Task: estimate the CAM-B3LYP result for ordered LiNbSe1.5S0.5 in P3m1.
Answer: computed energy band gap 3.3 eV

Q: What does BEEF-vdW give for Ca3Cd2AsP3 in Cm?
A: The electronic DOS in a window of about ±0.2 eV centered on the Fermi energy is 0.076 states/eV per atom.

Q: What does DFT (PBEsol) give for TaNbBiO7F in Amm2?
A: The volume per atom is 13 Å³/atom.

Task: estimate the DFT (PBEsol) result for LuSb2O4Cl in P4/mmm.
Answer: mh* (harmonic average over directions) 0.755 m_0, Hill shear modulus 48.86 GPa, Young's modulus (Voigt–Reuss–Hill average) 123.7 GPa, C11 197.9 GPa and C12 113.7 GPa